antifluorite Rb<sub>2</sub>S (Fm-3m), P = 8 GPa
functional: DFT (PBEsol)
compression modulus: 49 GPa

LaAlSi (P-6m2), at the lattice parameters of SrAlSi
functional: DFT (PBEsol)
ρ × λ parallel to the c axis: 42.10 10⁻¹⁶ Ω m²

Al<sub>4</sub>AsP<sub>3</sub> (P-43m)
functional: PET-OMat-S (machine-learned potential)
remark: doubtful
Tr(κ<sub>L</sub>)/3 at 300 K: 47.76 W m⁻¹ K⁻¹
mean phonon thermal conductivity κ<sub>ph</sub> at 300 K, excluding phonon-isotope scattering: 47.76 W m⁻¹ K⁻¹

TiMoCu<sub>2</sub> (P4mm)
functional: optB88-vdW
near-Fermi-level density of states (DOS, window half-width ≈ 0.2 eV): 1.071 states/eV per atom
mean Fermi speed: 2.179 10⁵ m/s

RbN<sub>3</sub> (P4/mmm), (100) plane strained biaxially by -1.5%
functional: DFT (PBEsol)
E<sub>strained</sub> − E<sub>unstrained</sub>: 1.840 meV/atom
average of the two in-plane principal stresses (tension taken as positive): -0.913 GPa

CdZnS<sub>2</sub> (P-4m2)
functional: DFT (PBEsol)
ε<sub>s</sub>: 9.6

α-Mg, (0001) plane strained biaxially by +0.5%
functional: EAM (force field)
remark: without LO-TO splitting
highest Γ-point phonon frequency: 255 1/cm
experiment: unstrained Mg (hcp, P63/mmc): highest zone-centre phonon = 7.23 THz (290 K, Γ3+ mode, from force-constant fit to measured phonon data)

rocksalt NaBr, uniaxial strain ε = -1% along [001]
functional: DFT (PBEsol)
E<sub>strained</sub> − E<sub>unstrained</sub>: 0.573 meV/atom
uniaxial normal stress (compression negative): -0.468 GPa